intermetallic Sc2ZnGa3 in P3m1
functional: r2SCAN
volume: 17.4 Å³ per atom